Simulation summary

bare ruthenium(0001), reaction HexSH → C6H13S* + H* (by C-H scission; HexSH = hexanethiol), surface cell area 1.01 nm²; r2SCAN+rVV10; C–H separation at the saddle point for the bond that breaks 1.44 Å; lower bound for the imaginary normal-mode frequency of the first-order saddle point 895 cm-1